Computed values

Within GGA-PBE, Y3ScAl2N6 in C2 (remark: doubtful: the cell and its end members may not have kept one structure) is found to have an energy relative to the composition-weighted average of Sc2AlN3 and Y2AlN3 in their Immm forms of 19.80 meV per atom.